DFT results

GW (G₀W₀@PBE) predicts that NaLi5P2 (P3m1, trigonal) (+2% biaxial strain in (0001), no Poisson relaxation) has a computed bandgap energy of 1.75 eV.
PBEsol gives SrCaTi2O6 (I-42m, tetragonal) (under biaxial strain of +0.8% in the (001) plane) a computed bandgap energy of 2.14 eV.